First-principles data

According to scalar-relativistic r2SCAN, an isolated pair of neutral Mn and Sn atoms (lowest electronic state found) has a relative energy E_rel of the second-lowest vs. the lowest electronic configuration found at 2 Å of 0.89 eV, a relative energy E_rel of the second-lowest vs. the lowest electronic configuration found at 2.2 Å of 0.71 eV and a relative energy E_rel of the second-lowest vs. the lowest electronic configuration found at 2.4 Å of 0.56 eV.

According to r2SCAN meta-GGA, a Zn atom (bonded to 4 O at 1.89 to 2.12 Å) in a-InZnO (In:Zn = 1:2) (defect-free quenched configuration #2) (remark: such values missed their lab check; a learned potential made the glass) has a ⁶⁷Zn quadrupolar coupling constant C_Q of -27.3 MHz and a quadrupole asymmetry parameter η of 0.88.